Task: estimate the PBEsol ΔSCF on r2SCAN geometries result for a defect pair of a C atom occupying a Si lattice site and Na in an interstitial position (C_Si–Na_i) in quartz (SiO2) [P3221, #154] (charge +1, atom: C with 4 O at 1.36 to 1.43 Å, part of the defect) (remark: such values missed their lab check).
Answer: core-level C 1s binding-energy shift (relative to C on Si's site at charge 0) 1.00 eV